Relaxed structures from a DFT study of interstitial Cu at the Sb core of the 90° Shockley partial in GaSb (F-43m)

They can include metastable forms and reference structures, such as a clean host or a free molecule. Learned potentials proposed many of the starting structures, and made any amorphous part.

The defect in the dipole's cell (CuGa288Sb288, charge +1), relaxed in r2SCAN:
577
Lattice="21.2393 -21.3152 0.0118 23.7565 21.3152 -0.032 0 0 17.3492" pbc="T T T"
Sb 22.129 -18.208 0.014
Ga 24.605 -17.309 0.012
Sb 24.494 -14.653 0.008
Sb 16.974 -14.641 0.009
Ga 19.492 -13.753 0.014
Ga 26.961 -13.72 0.002
Sb 11.88 -11.093 0.019
Sb 19.445 -11.09 0.009
Sb 26.923 -11.078 -0.001
Ga 21.956 -10.209 0.006
Sb 29.425 -7.565 -0.007
Sb 21.982 -7.549 0.007
Ga 24.489 -6.659 0.002
Ga 31.918 -6.704 0.012
Ga 9.303 -6.62 0.017
Ga 16.984 -6.646 0
Sb 39.2 -4.074 -0.013
Sb 9.214 -3.957 0.019
Sb 24.602 -3.998 0.001
Sb 31.957 -4.049 0.008
Ga 4.152 -3.104 0.018
Ga 19.653 -3.108 0
Ga 27.111 -3.102 -0.009
Sb 20.007 -0.461 0.001
Ga 1.239 0.449 0.035
Sb 22.851 3.104 -0.003
Sb 15.517 3.232 -0.001
Ga 33.053 3.903 0.04
Ga 25.374 4.011 -0.005
Ga 40.911 4.019 0.008
Ga 17.994 4.055 0
Sb 33.086 6.598 0.018
Sb 18.065 6.688 0.004
Sb 25.495 6.668 -0.003
Ga 28.016 7.549 0
Ga 20.547 7.566 -0.004
Sb 20.572 10.213 0.002
Sb 28.06 10.211 -0.002
Ga 15.609 11.046 0.024
Ga 23.059 11.107 -0.008
Ga 30.576 11.098 0.011
Sb 23.024 13.763 -0.01
Sb 30.555 13.766 -0.004
Ga 18.049 14.589 -0.007
Ga 25.516 14.654 -0.012
Sb 25.412 17.312 -0.018
Ga 20.414 18.174 -0.012
Sb 3.779 -0.449 0.1
Ga 8.602 0.428 0.078
Sb 15.582 13.686 0.065
Ga 34.464 -3.266 0.162
Ga 14.948 0.673 0.341
Sb 34.953 -0.643 0.69
Ga 12.66 0.661 1.339
Cu 36.414 1.79 1.333
Sb 37.628 -0.583 1.939
Sb 13.228 -3.861 2.003
Sb 11.879 3.152 2.023
Sb 30.629 -11.099 2.143
Ga 13.174 -6.549 2.095
Ga 15.857 -3.046 2.142
Sb 31.031 -0.535 2.121
Ga 26.27 0.459 2.093
Ga 7.037 4.054 2.121
Ga 14.289 4.145 2.132
Sb 36.884 6.622 2.146
Ga 9.421 7.588 2.095
Ga 24.128 18.191 2.15
Sb 18.409 -18.196 2.205
Ga 20.9 -17.289 2.186
Sb 20.759 -14.64 2.179
Sb 28.194 -14.623 2.153
Ga 15.683 -13.784 2.186
Ga 23.254 -13.756 2.174
Sb 15.655 -11.1 2.172
Sb 23.203 -11.102 2.171
Ga 33.128 -10.287 2.157
Ga 10.619 -10.161 2.193
Ga 18.183 -10.205 2.182
Ga 25.692 -10.209 2.171
Sb 33.111 -7.658 2.163
Sb 25.708 -7.559 2.169
Sb 10.635 -7.465 2.18
Sb 18.212 -7.533 2.187
Ga 20.741 -6.658 2.178
Ga 28.201 -6.686 2.161
Sb 5.458 -3.969 2.196
Sb 20.862 -3.995 2.183
Sb 28.282 -4.033 2.161
Ga 37.975 -3.272 2.179
Ga 30.773 -3.187 2.186
Ga 23.388 -3.095 2.167
Ga 7.965 -3.022 2.232
Sb 16.411 -0.432 2.243
Sb 23.721 -0.445 2.15
Ga 18.902 0.447 2.202
Ga 42.534 0.471 2.151
Sb 4.601 3.1 2.171
Sb 19.146 3.102 2.171
Sb 26.632 3.105 2.152
Ga 21.641 4.002 2.168
Ga 29.202 3.967 2.158
Ga 37.084 3.967 2.227
Sb 29.29 6.641 2.161
Sb 21.76 6.658 2.166
Sb 14.352 6.755 2.167
Ga 31.833 7.505 2.201
Ga 16.845 7.56 2.173
Ga 24.257 7.563 2.165
Sb 16.853 10.193 2.187
Sb 24.302 10.221 2.165
Sb 31.866 10.199 2.177
Ga 19.327 11.089 2.169
Ga 26.806 11.116 2.164
Sb 19.29 13.738 2.169
Sb 26.787 13.778 2.161
Ga 21.766 14.631 2.162
Ga 29.295 14.682 2.167
Sb 21.659 17.283 2.154
Sb 23.79 20.851 2.163
Ga 35.584 -6.805 2.267
Ga 5.089 0.457 2.251
Sb 34.233 2.936 2.269
Sb 35.532 -4.161 2.375
Sb 7.678 -0.359 2.416
Ga 33.452 0.394 2.631
Sb 12.669 -0.381 3.87
Ga 12.08 -2.975 4.226
Ga 38.711 0.463 4.247
Ga 10.676 4.105 4.221
Sb 10.658 6.734 4.249
Sb 24.487 -14.656 4.344
Ga 19.501 -13.751 4.347
Ga 26.965 -13.769 4.336
Sb 19.454 -11.094 4.344
Sb 26.908 -11.124 4.335
Ga 29.39 -10.257 4.319
Ga 14.396 -10.156 4.333
Ga 21.963 -10.213 4.341
Sb 21.989 -7.555 4.339
Sb 29.378 -7.626 4.329
Sb 14.411 -7.464 4.303
Ga 31.877 -6.856 4.335
Ga 24.491 -6.658 4.336
Sb 31.868 -4.24 4.334
Sb 24.602 -4.003 4.332
Ga 19.619 -3.085 4.348
Ga 27.105 -3.111 4.329
Sb 27.364 -0.456 4.307
Sb 41.265 -0.467 4.261
Ga 29.849 0.442 4.255
Ga 1.259 0.46 4.334
Sb 15.436 3.098 4.276
Sb 22.865 3.105 4.332
Sb 30.44 3.055 4.35
Sb 8.209 3.227 4.324
Ga 17.921 3.983 4.333
Ga 25.39 4.007 4.322
Ga 40.892 4.027 4.338
Sb 18.034 6.638 4.339
Sb 25.512 6.671 4.326
Ga 20.52 7.533 4.332
Ga 13.13 7.599 4.334
Ga 28.033 7.563 4.325
Sb 13.119 10.223 4.339
Sb 20.558 10.186 4.332
Sb 28.086 10.235 4.326
Ga 23.043 11.091 4.334
Ga 30.608 11.144 4.336
Sb 23.012 13.747 4.331
Sb 30.621 13.832 4.328
Ga 18.05 14.603 4.343
Ga 25.502 14.64 4.326
Sb 25.389 17.295 4.321
Ga 20.42 18.195 4.319
Sb 22.138 -18.203 4.356
Ga 24.614 -17.304 4.353
Sb 16.986 -14.637 4.353
Sb 11.883 -11.103 4.353
Ga 16.959 -6.607 4.354
Ga 9.387 -6.499 4.358
Sb 39.216 -4.054 4.367
Sb 17.045 -3.935 4.363
Sb 9.414 -3.789 4.36
Ga 4.118 -3.118 4.352
Sb 3.764 -0.459 4.354
Sb 19.986 -0.439 4.422
Ga 15.153 0.427 4.391
Ga 22.534 0.455 4.359
Sb 38.376 3.11 4.38
Sb 33.093 6.582 4.396
Ga 35.622 7.513 4.354
Ga 15.617 11.037 4.361
Sb 15.6 13.669 4.401
Ga 33.071 3.884 4.502
Ga 34.271 -3.288 4.556
Ga 8.792 0.66 4.69
Sb 33.78 -0.7 5.085
Ga 11.074 0.648 5.694
Sb 31.132 -0.678 6.272
Sb 37.665 -0.503 6.443
Ga 42.515 0.459 6.441
Sb 11.821 3.138 6.37
Ga 9.431 7.571 6.439
Sb 18.387 -18.202 6.539
Ga 20.882 -17.302 6.528
Sb 20.75 -14.648 6.522
Sb 28.192 -14.615 6.521
Ga 23.246 -13.766 6.517
Ga 15.714 -13.732 6.519
Sb 15.679 -11.065 6.498
Sb 23.193 -11.111 6.513
Sb 30.632 -11.108 6.485
Ga 33.117 -10.256 6.52
Ga 10.621 -10.166 6.523
Ga 18.202 -10.192 6.51
Ga 25.683 -10.222 6.502
Sb 25.695 -7.573 6.506
Sb 33.107 -7.63 6.53
Sb 10.634 -7.472 6.522
Sb 18.231 -7.532 6.504
Ga 20.755 -6.656 6.507
Ga 28.187 -6.716 6.501
Ga 13.169 -6.553 6.494
Sb 28.242 -4.073 6.505
Sb 5.431 -4.005 6.51
Sb 20.876 -3.999 6.502
Sb 13.217 -3.862 6.482
Ga 30.729 -3.28 6.484
Ga 37.96 -3.168 6.519
Ga 23.401 -3.1 6.503
Ga 7.925 -3.05 6.507
Sb 23.742 -0.452 6.517
Ga 26.246 0.479 6.498
Sb 4.601 3.113 6.513
Sb 19.123 3.091 6.506
Sb 26.616 3.12 6.499
Ga 14.305 4.002 6.461
Ga 21.632 3.989 6.496
Ga 29.168 4.005 6.491
Ga 7.048 4.066 6.521
Sb 21.754 6.65 6.5
Sb 14.33 6.652 6.481
Sb 29.277 6.668 6.501
Sb 36.958 6.67 6.51
Ga 16.814 7.526 6.507
Ga 24.255 7.547 6.495
Ga 31.814 7.538 6.536
Sb 16.84 10.17 6.528
Sb 24.298 10.206 6.498
Sb 31.86 10.22 6.51
Ga 19.321 11.062 6.499
Ga 26.803 11.096 6.496
Sb 19.296 13.71 6.498
Sb 26.775 13.757 6.493
Ga 21.763 14.64 6.497
Ga 29.28 14.652 6.49
Sb 21.66 17.298 6.494
Ga 24.133 18.204 6.49
Sb 23.816 20.867 6.471
Ga 35.593 -6.807 6.58
Sb 35.566 -4.175 6.649
Ga 15.81 -3.006 6.555
Sb 7.339 -0.435 6.614
Ga 4.861 0.452 6.56
Ga 18.672 0.451 6.582
Ga 37.048 4.009 6.557
Sb 16.07 -0.347 6.738
Sb 34.537 3.06 6.653
Ga 35.238 0.488 6.948
Sb 11.073 -0.413 8.202
Ga 30.122 0.45 8.548
Sb 14.445 -7.513 8.64
Ga 11.712 -3.005 8.553
Sb 27.54 -0.458 8.596
Sb 41.387 -0.468 8.633
Ga 38.905 0.437 8.563
Sb 30.466 3.091 8.634
Ga 10.689 4.084 8.558
Sb 10.649 6.71 8.607
Ga 13.133 7.551 8.647
Sb 22.133 -18.207 8.697
Ga 24.608 -17.308 8.691
Sb 24.495 -14.653 8.685
Sb 16.981 -14.633 8.69
Ga 19.493 -13.745 8.691
Ga 26.961 -13.72 8.677
Sb 11.881 -11.09 8.696
Sb 19.448 -11.084 8.686
Sb 26.922 -11.079 8.674
Ga 14.406 -10.189 8.67
Ga 21.958 -10.204 8.682
Ga 29.414 -10.213 8.654
Sb 29.425 -7.567 8.669
Sb 21.984 -7.545 8.682
Ga 24.491 -6.656 8.677
Ga 31.916 -6.707 8.691
Ga 9.303 -6.62 8.691
Ga 16.984 -6.644 8.676
Sb 31.961 -4.056 8.69
Sb 39.208 -4.102 8.658
Sb 9.214 -3.956 8.693
Sb 17.103 -3.984 8.669
Sb 24.605 -3.996 8.678
Ga 4.151 -3.104 8.694
Ga 19.653 -3.107 8.675
Ga 27.113 -3.099 8.67
Sb 20.005 -0.459 8.676
Ga 1.239 0.449 8.718
Ga 22.516 0.459 8.66
Sb 8.272 3.105 8.659
Sb 22.851 3.106 8.67
Sb 38.36 3.065 8.694
Sb 15.517 3.233 8.672
Ga 33.062 3.916 8.746
Ga 25.375 4.013 8.667
Ga 40.856 4.025 8.678
Ga 17.993 4.056 8.673
Sb 33.095 6.607 8.695
Sb 18.064 6.689 8.676
Sb 25.496 6.668 8.67
Ga 28.016 7.549 8.673
Ga 35.623 7.533 8.673
Ga 20.546 7.567 8.669
Sb 13.125 10.179 8.656
Sb 20.571 10.214 8.673
Sb 28.06 10.211 8.671
Ga 15.607 11.042 8.698
Ga 23.058 11.108 8.666
Ga 30.578 11.096 8.682
Sb 15.582 13.68 8.74
Sb 23.023 13.763 8.665
Sb 30.556 13.765 8.668
Ga 18.052 14.572 8.661
Ga 25.515 14.655 8.663
Sb 25.412 17.312 8.658
Ga 20.404 18.181 8.662
Sb 3.778 -0.449 8.777
Ga 8.603 0.428 8.753
Ga 34.46 -3.265 8.861
Ga 14.948 0.674 9.015
Sb 34.981 -0.686 9.369
Ga 12.66 0.66 10.014
Sb 37.619 -0.657 10.597
Sb 13.228 -3.86 10.678
Sb 11.88 3.151 10.697
Sb 28.193 -14.624 10.828
Ga 23.253 -13.755 10.849
Sb 15.653 -11.103 10.847
Sb 23.204 -11.1 10.846
Sb 30.627 -11.103 10.818
Ga 33.126 -10.293 10.833
Ga 25.694 -10.204 10.846
Sb 33.112 -7.666 10.838
Sb 25.714 -7.553 10.844
Ga 28.207 -6.676 10.835
Ga 13.174 -6.547 10.77
Sb 28.297 -4.019 10.836
Ga 38.001 -3.272 10.844
Ga 23.387 -3.093 10.842
Ga 15.857 -3.045 10.817
Sb 31.095 -0.5 10.796
Sb 23.721 -0.443 10.825
Ga 26.269 0.461 10.768
Ga 42.515 0.472 10.82
Sb 4.602 3.098 10.848
Sb 19.146 3.104 10.845
Sb 26.629 3.107 10.824
Ga 36.929 3.866 10.841
Ga 21.64 4.005 10.841
Ga 29.196 3.971 10.829
Ga 7.037 4.053 10.797
Ga 14.289 4.144 10.807
Sb 29.29 6.645 10.833
Sb 36.885 6.574 10.829
Sb 21.758 6.661 10.84
Sb 14.352 6.754 10.842
Ga 9.42 7.586 10.77
Ga 16.846 7.558 10.848
Ga 24.256 7.563 10.839
Sb 24.301 10.222 10.839
Sb 31.865 10.205 10.85
Ga 19.328 11.086 10.845
Ga 26.806 11.115 10.837
Sb 19.29 13.733 10.844
Sb 26.787 13.777 10.835
Ga 21.764 14.633 10.836
Ga 29.296 14.68 10.84
Sb 21.655 17.286 10.826
Ga 24.123 18.192 10.824
Sb 23.776 20.851 10.837
Sb 18.396 -18.192 10.863
Ga 20.888 -17.291 10.862
Sb 20.759 -14.64 10.854
Ga 15.659 -13.789 10.855
Ga 10.619 -10.156 10.866
Ga 18.179 -10.205 10.856
Sb 10.634 -7.461 10.854
Sb 18.212 -7.533 10.862
Ga 35.585 -6.821 10.948
Ga 20.74 -6.657 10.853
Sb 5.458 -3.971 10.87
Sb 20.861 -3.995 10.858
Ga 30.79 -3.159 10.86
Ga 7.965 -3.023 10.906
Sb 16.411 -0.431 10.918
Ga 18.9 0.448 10.876
Ga 5.091 0.455 10.927
Ga 31.831 7.513 10.873
Sb 16.854 10.19 10.861
Sb 35.559 -4.189 11.046
Sb 34.284 3.01 10.96
Sb 7.68 -0.36 11.091
Ga 33.539 0.447 11.277
Sb 12.669 -0.381 12.545
Ga 12.08 -2.975 12.902
Sb 41.227 -0.467 12.923
Ga 29.862 0.448 12.914
Ga 38.653 0.452 12.874
Ga 10.676 4.104 12.896
Sb 10.658 6.732 12.924
Sb 22.135 -18.205 13.027
Ga 24.612 -17.304 13.028
Sb 24.486 -14.657 13.018
Sb 16.976 -14.648 13.016
Ga 19.49 -13.758 13.018
Ga 26.964 -13.769 13.011
Sb 11.88 -11.1 13.026
Sb 19.45 -11.099 13.017
Sb 26.908 -11.124 13.01
Ga 29.39 -10.257 12.993
Ga 14.394 -10.156 13.004
Ga 21.96 -10.215 13.014
Sb 21.989 -7.557 13.013
Sb 29.379 -7.624 13.003
Sb 14.411 -7.463 12.978
Ga 31.878 -6.855 13.005
Ga 24.49 -6.658 13.01
Ga 16.958 -6.607 13.028
Ga 9.387 -6.498 13.032
Sb 31.875 -4.237 13.002
Sb 39.219 -4.074 13.034
Sb 24.604 -4.002 13.005
Sb 17.044 -3.935 13.038
Sb 9.414 -3.789 13.035
Ga 4.117 -3.12 13.026
Ga 19.617 -3.084 13.023
Ga 27.106 -3.108 13
Sb 3.763 -0.46 13.027
Sb 27.375 -0.454 12.976
Ga 1.258 0.458 13.001
Ga 22.532 0.456 13.032
Sb 15.437 3.099 12.951
Sb 22.863 3.106 13.006
Sb 30.422 3.064 13.025
Sb 38.322 3.097 12.987
Sb 8.21 3.225 12.999
Ga 17.922 3.984 13.009
Ga 25.387 4.009 12.995
Ga 40.846 4.011 12.985
Sb 18.034 6.638 13.015
Sb 25.51 6.672 13
Ga 20.52 7.535 13.009
Ga 35.621 7.518 12.999
Ga 13.129 7.596 13.009
Ga 28.032 7.564 12.998
Sb 13.119 10.218 13.014
Sb 20.557 10.188 13.01
Sb 28.085 10.236 13
Ga 15.619 11.026 13.038
Ga 23.043 11.091 13.008
Ga 30.607 11.145 13.01
Sb 23.011 13.747 13.005
Sb 30.62 13.833 13.003
Ga 18.052 14.593 13.022
Ga 25.501 14.639 13.001
Sb 25.388 17.294 12.994
Ga 20.412 18.196 12.99
Sb 19.984 -0.438 13.097
Ga 15.153 0.428 13.066
Ga 33.035 3.911 13.117
Sb 33.085 6.602 13.073
Sb 15.603 13.654 13.077
Ga 34.284 -3.293 13.207
Ga 8.793 0.658 13.365
Sb 33.787 -0.7 13.731
Ga 11.075 0.648 14.369
Sb 31.14 -0.672 14.933
Sb 11.822 3.138 15.045
Ga 30.731 -3.273 15.146
Sb 37.649 -0.512 15.101
Ga 42.509 0.451 15.087
Ga 14.306 4.002 15.136
Ga 9.431 7.57 15.113
Sb 23.814 20.866 15.137
Sb 18.371 -18.21 15.184
Ga 20.871 -17.305 15.195
Sb 20.746 -14.651 15.191
Sb 28.192 -14.616 15.195
Ga 23.244 -13.768 15.19
Ga 15.709 -13.738 15.179
Sb 15.677 -11.07 15.169
Sb 23.192 -11.112 15.187
Sb 30.631 -11.108 15.159
Ga 33.117 -10.259 15.194
Ga 10.619 -10.165 15.194
Ga 18.2 -10.195 15.182
Ga 25.682 -10.222 15.176
Sb 25.695 -7.573 15.18
Sb 33.105 -7.632 15.202
Sb 10.633 -7.471 15.198
Sb 18.23 -7.534 15.178
Ga 35.592 -6.816 15.249
Ga 20.754 -6.658 15.18
Ga 28.188 -6.714 15.173
Ga 13.169 -6.553 15.168
Sb 28.244 -4.071 15.175
Sb 5.431 -4.005 15.185
Sb 20.875 -4.001 15.175
Sb 13.217 -3.862 15.157
Ga 37.957 -3.176 15.177
Ga 7.925 -3.05 15.182
Ga 23.4 -3.101 15.175
Ga 15.81 -3.006 15.23
Sb 23.743 -0.453 15.188
Ga 4.861 0.451 15.232
Ga 26.247 0.478 15.164
Sb 4.601 3.112 15.186
Sb 19.123 3.091 15.181
Sb 26.607 3.12 15.175
Ga 21.632 3.989 15.172
Ga 29.154 4.006 15.163
Ga 37.016 4.008 15.164
Ga 7.048 4.065 15.195
Sb 21.754 6.65 15.176
Sb 14.331 6.652 15.157
Sb 29.273 6.669 15.177
Sb 36.951 6.67 15.163
Ga 16.815 7.524 15.184
Ga 24.256 7.547 15.17
Ga 31.807 7.546 15.209
Sb 16.842 10.167 15.206
Sb 24.299 10.206 15.173
Sb 31.857 10.226 15.189
Ga 19.321 11.064 15.181
Ga 26.803 11.096 15.171
Sb 19.295 13.713 15.181
Sb 26.775 13.757 15.167
Ga 21.763 14.639 15.171
Ga 29.28 14.652 15.166
Sb 21.659 17.297 15.162
Ga 24.132 18.203 15.163
Sb 35.565 -4.183 15.308
Sb 7.339 -0.436 15.288
Ga 18.672 0.451 15.257
Sb 34.505 3.074 15.281
Sb 16.07 -0.347 15.414
Ga 35.229 0.511 15.587
Sb 11.073 -0.413 16.877
Ga 11.712 -3.005 17.228
Ga 30.115 0.446 17.21
Ga 38.943 0.398 17.192
Ga 10.69 4.085 17.232
Ga 14.407 -10.193 17.341
Ga 29.415 -10.211 17.327
Sb 14.445 -7.516 17.314
Sb 17.103 -3.986 17.344
Sb 27.534 -0.46 17.266
Sb 41.427 -0.475 17.305
Ga 22.518 0.458 17.332
Sb 38.37 3.046 17.29
Sb 8.272 3.106 17.334
Sb 30.456 3.087 17.303
Sb 10.65 6.712 17.281
Ga 35.608 7.529 17.314
Ga 13.134 7.553 17.322
Sb 13.126 10.182 17.331
